DFT results

BiSbTe3 in No. 160, nanosheet, 1-layer slab by HSEsol → calculated minimum direct band gap 1.307 eV
PtSn3S7Se in No. 160, neutral antisite platinum on the tin sublattice, 24 atoms per supercell, pure elements as reference by PET-MAD-S 1.6 (machine-learned potential) → E_form -0.01 eV
GeSi11 in No. 156, indium incorporated on the germanium sublattice, sublattice concentration 1/4 by PBEsol → energy of substitution 1.11 eV
RuRh intermetallic in No. 187, (11-20) slab, 4.0 Å thick layer by RPBE → D(E) averaged from about 0.2 eV below to about 0.2 eV above E_F 2.244 states/eV per atom